DFT results

YPd<sub>6</sub>Zn<sub>5</sub> (Cmmm, orthorhombic) was studied in DFT-r2SCAN, where its imaginary dielectric function ε<sub>2</sub> (interband only) at 0.5 eV equals 61, its imaginary dielectric function ε<sub>2</sub> (interband only) at 0.75 eV equals 44, its imaginary dielectric function ε<sub>2</sub> (interband only) at 1 eV equals 31, its imaginary dielectric function ε<sub>2</sub> (interband only) at 1.25 eV equals 29, its imaginary dielectric function ε<sub>2</sub> (interband only) at 1.5 eV equals 23 and its imaginary dielectric function ε<sub>2</sub> (interband only) at 2 eV equals 14.
double perovskite Sr<sub>2</sub>GdSbO<sub>6</sub> was studied in DFT-r2SCAN, where its number of 5d electrons per gadolinium atom in filled states equals 1.3, its occupied Gd 5d band centre relative to the VBM equals -2.27 eV, its number of 4f electrons per gadolinium atom in filled states equals 7.1, its occupied Gd 4f band centre relative to the VBM equals -1.74 eV, its number of 5s electrons per antimony atom in filled states equals 0.7 and its occupied Sb 5s band centre relative to the VBM equals -7.12 eV.